Computed values

1. monoclinic HfO2, (O_i + H_i) complex, in its lowest form at each charge: DFT-r2SCAN (remark: not checked against measurements) lowest principal elastic dipole moment at charge +1 and EF = Ev (positive sign: defect expands the lattice) 1.3 eV, middle eigenvalue of the elastic dipole tensor, charge state +1, EF at the valence band maximum (positive for lattice expansion) 4.5 eV, most positive principal value of the elastic dipole tensor for charge state +1, Fermi level pinned at the VBM (positive for an expansive defect) 9.2 eV
2. monoclinic ZrO2 (P21/c), Te_O center, in its lowest form at each charge: DD-r²SCAN (remark: not checked against measurements) minimum principal component of the elastic dipole tensor for q = 0 (positive = expansive) 4.6 eV, second-largest principal component of the elastic dipole tensor for charge state 0 (positive if the defect expands the lattice) 17.9 eV, maximum eigenvalue of the elastic dipole tensor Pij for q = 0 (positive = expansive) 40.2 eV
3. 4H-SiC (P63mc), P on C's site next to interstitial H, in its lowest form at each charge: DFT-HSE06 (remark: not checked against measurements) minimum principal component of the elastic dipole tensor for q = 0 (positive = expansive) 19.6 eV, second-largest principal component of the elastic dipole tensor for charge state 0 (positive if the defect expands the lattice) 19.9 eV, maximum eigenvalue of the elastic dipole tensor Pij for q = 0 (positive = expansive) 22.0 eV
4. Si, (V_Si + Sn_Si) complex, in its lowest form at each charge: DFT-r2SCAN lowest principal elastic dipole moment at charge -1 and EF = Ev (positive sign: defect expands the lattice) -19.8 eV, middle eigenvalue of the elastic dipole tensor, charge state -1, EF at the valence band maximum (positive for lattice expansion) -2.4 eV, most positive principal value of the elastic dipole tensor for charge state -1, Fermi level pinned at the VBM (positive for an expansive defect) 2.4 eV
5. alpha-Ti (P63/mmc), P_Ti center: RPBE (remark: the same calculation in PBEsol missed its lab check) lowest principal elastic dipole moment (positive sign: defect expands the lattice) -6.9 eV, intermediate principal elastic dipole component (sign convention: positive = expansive) -6.5 eV, P1 (elastic dipole principal values ordered P1 ≥ P2 ≥ P3, positive for dilatation of the crystal) -6.5 eV
6. theta-Al2O3, (V_Al + F_O) complex, in its lowest form at each charge: DFT-HSE06 (remark: the supercell may bias an open shell's anisotropy; not checked against measurements) lowest principal elastic dipole moment at charge -1 and EF = Ev (positive sign: defect expands the lattice) -14.2 eV, middle eigenvalue of the elastic dipole tensor, charge state -1, EF at the valence band maximum (positive for lattice expansion) -3.6 eV, most positive principal value of the elastic dipole tensor for charge state -1, Fermi level pinned at the VBM (positive for an expansive defect) 6.5 eV
7. HfZrO4 (Pc), Mg on Hf's site, an ordered alloy, in its lowest form at each charge: DFT-HSE06 (remark: not checked against measurements) lowest principal elastic dipole moment at charge -2 and EF = Ev (positive sign: defect expands the lattice) -1.2 eV, middle eigenvalue of the elastic dipole tensor, charge state -2, EF at the valence band maximum (positive for lattice expansion) 4.9 eV, most positive principal value of the elastic dipole tensor for charge state -2, Fermi level pinned at the VBM (positive for an expansive defect) 6.4 eV
8. wurtzite AlN (P63mc), Ge on Al's site next to interstitial H, in its lowest form at each charge: DFT-HSE06 (remark: the pair may not be bound; not checked against measurements) lowest principal elastic dipole moment at charge -2 and EF = Ev (positive sign: defect expands the lattice) 11.5 eV, middle eigenvalue of the elastic dipole tensor, charge state -2, EF at the valence band maximum (positive for lattice expansion) 20.0 eV, most positive principal value of the elastic dipole tensor for charge state -2, Fermi level pinned at the VBM (positive for an expansive defect) 23.8 eV
9. C (Fd-3m), Ni on C's site, in its lowest form at each charge: DFT-HSE06 lowest principal elastic dipole moment at charge +1 and EF = Ev (positive sign: defect expands the lattice) 16.9 eV, middle eigenvalue of the elastic dipole tensor, charge state +1, EF at the valence band maximum (positive for lattice expansion) 17.2 eV, most positive principal value of the elastic dipole tensor for charge state +1, Fermi level pinned at the VBM (positive for an expansive defect) 32.7 eV
10. α-quartz SiO2, H_i center, in its lowest form at each charge: DFT-r2SCAN (remark: not checked against measurements) lowest principal elastic dipole moment at charge -1 and EF = Ev (positive sign: defect expands the lattice) -3.2 eV, middle eigenvalue of the elastic dipole tensor, charge state -1, EF at the valence band maximum (positive for lattice expansion) 6.6 eV, most positive principal value of the elastic dipole tensor for charge state -1, Fermi level pinned at the VBM (positive for an expansive defect) 8.4 eV
11. hcp Co (P63/mmc), (V_Co + Ta_Co) complex, in the lowest form on its migration path: RPBE (remark: a rival form or path lies close; this method missed its lab check) lowest principal elastic dipole moment (positive sign: defect expands the lattice) 0.3 eV, intermediate principal elastic dipole component (sign convention: positive = expansive) 1.8 eV, P1 (elastic dipole principal values ordered P1 ≥ P2 ≥ P3, positive for dilatation of the crystal) 5.8 eV
12. ZnO, Bi_Zn center, in its lowest form at each charge: DFT-r2SCAN (remark: not checked against measurements) lowest principal elastic dipole moment at charge +3 and EF = Ev (positive sign: defect expands the lattice) 17.8 eV, middle eigenvalue of the elastic dipole tensor, charge state +3, EF at the valence band maximum (positive for lattice expansion) 24.6 eV, most positive principal value of the elastic dipole tensor for charge state +3, Fermi level pinned at the VBM (positive for an expansive defect) 24.6 eV
13. beta-Ga2O3, (V_Ga + Be_Ga) complex, in the lowest form on its migration path: DFT-r2SCAN (remark: the pair may not be bound; a rival form or path lies close; not checked against measurements) lowest principal elastic dipole moment at charge -4 and EF = Ev (positive sign: defect expands the lattice) -5.5 eV, middle eigenvalue of the elastic dipole tensor, charge state -4, EF at the valence band maximum (positive for lattice expansion) -2.7 eV, most positive principal value of the elastic dipole tensor for charge state -4, Fermi level pinned at the VBM (positive for an expansive defect) 1.2 eV
14. rutile GeO2 (P42/mnm), N_i center, in the lowest form on its migration path: DFT-PBEsol (remark: not checked against measurements) lowest principal elastic dipole moment at charge -1 and EF = Ev (positive sign: defect expands the lattice) 9.3 eV, middle eigenvalue of the elastic dipole tensor, charge state -1, EF at the valence band maximum (positive for lattice expansion) 14.9 eV, most positive principal value of the elastic dipole tensor for charge state -1, Fermi level pinned at the VBM (positive for an expansive defect) 33.3 eV
15. GaN, (F_i + F_i) complex, in its lowest form at each charge: DFT-HSE06 (remark: not checked against measurements) lowest principal elastic dipole moment at charge -2 and EF = Ev (positive sign: defect expands the lattice) 15.5 eV, middle eigenvalue of the elastic dipole tensor, charge state -2, EF at the valence band maximum (positive for lattice expansion) 17.2 eV, most positive principal value of the elastic dipole tensor for charge state -2, Fermi level pinned at the VBM (positive for an expansive defect) 32.2 eV
16. C54 TiSi2 (Fddd), Sb_Ti center: DFT-r2SCAN (remark: not checked against measurements) lowest principal elastic dipole moment (positive sign: defect expands the lattice) 6.0 eV, intermediate principal elastic dipole component (sign convention: positive = expansive) 10.9 eV, P1 (elastic dipole principal values ordered P1 ≥ P2 ≥ P3, positive for dilatation of the crystal) 20.7 eV
17. bixbyite In2O3, Ru_In center, in its lowest form at each charge: DD-r²SCAN (remark: the supercell may bias an open shell's anisotropy; not checked against measurements) lowest principal elastic dipole moment at charge +2 and EF = Ev (positive sign: defect expands the lattice) -6.4 eV, middle eigenvalue of the elastic dipole tensor, charge state +2, EF at the valence band maximum (positive for lattice expansion) -6.4 eV, most positive principal value of the elastic dipole tensor for charge state +2, Fermi level pinned at the VBM (positive for an expansive defect) -1.9 eV
18. beta-Si3N4 (P63/m), C_N center, in its lowest form at each charge: DD-r²SCAN (remark: the supercell may bias an open shell's anisotropy; not checked against measurements) minimum principal component of the elastic dipole tensor for q = 0 (positive = expansive) 1.2 eV, second-largest principal component of the elastic dipole tensor for charge state 0 (positive if the defect expands the lattice) 9.5 eV, maximum eigenvalue of the elastic dipole tensor Pij for q = 0 (positive = expansive) 9.5 eV
19. cubic BN, (V_N + C_B) complex, in its lowest form at each charge: DFT-HSE06 (remark: not checked against measurements) lowest principal elastic dipole moment at charge +1 and EF = Ev (positive sign: defect expands the lattice) -10.2 eV, middle eigenvalue of the elastic dipole tensor, charge state +1, EF at the valence band maximum (positive for lattice expansion) -10.2 eV, most positive principal value of the elastic dipole tensor for charge state +1, Fermi level pinned at the VBM (positive for an expansive defect) 7.8 eV
20. Rh (Fm-3m), Si on Rh's site next to a vacancy of Rh, in the lowest form on its migration path: RPBE (remark: the same calculation in PBEsol missed its lab check) lowest principal elastic dipole moment (positive sign: defect expands the lattice) -11.3 eV, intermediate principal elastic dipole component (sign convention: positive = expansive) -9.6 eV, P1 (elastic dipole principal values ordered P1 ≥ P2 ≥ P3, positive for dilatation of the crystal) -9.2 eV
21. Ge, Co_Ge center, in its lowest form at each charge: DFT-HSE06 lowest principal elastic dipole moment at charge -1 and EF = Ev (positive sign: defect expands the lattice) -5.5 eV, middle eigenvalue of the elastic dipole tensor, charge state -1, EF at the valence band maximum (positive for lattice expansion) 2.0 eV, most positive principal value of the elastic dipole tensor for charge state -1, Fermi level pinned at the VBM (positive for an expansive defect) 2.0 eV
22. WC-type TaN, Hf_Ta center: DFT-PBEsol (remark: not checked against measurements) lowest principal elastic dipole moment (positive sign: defect expands the lattice) 4.4 eV, intermediate principal elastic dipole component (sign convention: positive = expansive) 5.0 eV, P1 (elastic dipole principal values ordered P1 ≥ P2 ≥ P3, positive for dilatation of the crystal) 5.0 eV
23. MgO, (H_i + F_O) complex, in its lowest form at each charge: DD-r²SCAN (remark: the pair may not be bound; not checked against measurements) lowest principal elastic dipole moment at charge +2 and EF = Ev (positive sign: defect expands the lattice) 4.9 eV, middle eigenvalue of the elastic dipole tensor, charge state +2, EF at the valence band maximum (positive for lattice expansion) 10.3 eV, most positive principal value of the elastic dipole tensor for charge state +2, Fermi level pinned at the VBM (positive for an expansive defect) 10.6 eV
24. hexagonal La2O3, P_i center, in the lowest form on its migration path: DFT-PBEsol (remark: not checked against measurements) lowest principal elastic dipole moment at charge -1 and EF = Ev (positive sign: defect expands the lattice) 18.4 eV, middle eigenvalue of the elastic dipole tensor, charge state -1, EF at the valence band maximum (positive for lattice expansion) 24.2 eV, most positive principal value of the elastic dipole tensor for charge state -1, Fermi level pinned at the VBM (positive for an expansive defect) 24.2 eV
25. anatase TiO2, Li_i center, in the lowest form on its migration path: DFT-r2SCAN (remark: not checked against measurements) lowest principal elastic dipole moment at charge +1 and EF = Ev (positive sign: defect expands the lattice) 2.7 eV, middle eigenvalue of the elastic dipole tensor, charge state +1, EF at the valence band maximum (positive for lattice expansion) 5.3 eV, most positive principal value of the elastic dipole tensor for charge state +1, Fermi level pinned at the VBM (positive for an expansive defect) 5.3 eV
26. cubic BAs (F-43m), P_i center, in the lowest form on its migration path: DFT-r2SCAN (remark: not checked against measurements) lowest principal elastic dipole moment at charge -1 and EF = Ev (positive sign: defect expands the lattice) 10.4 eV, middle eigenvalue of the elastic dipole tensor, charge state -1, EF at the valence band maximum (positive for lattice expansion) 13.0 eV, most positive principal value of the elastic dipole tensor for charge state -1, Fermi level pinned at the VBM (positive for an expansive defect) 35.7 eV
27. InGaZnO4 (P2/m), Hf on In's site next to a vacancy of Zn, with its cations ordered, in its lowest form at each charge: DFT-HSE06 (remark: not checked against measurements) lowest principal elastic dipole moment at charge -1 and EF = Ev (positive sign: defect expands the lattice) -5.7 eV, middle eigenvalue of the elastic dipole tensor, charge state -1, EF at the valence band maximum (positive for lattice expansion) -0.2 eV, most positive principal value of the elastic dipole tensor for charge state -1, Fermi level pinned at the VBM (positive for an expansive defect) 2.6 eV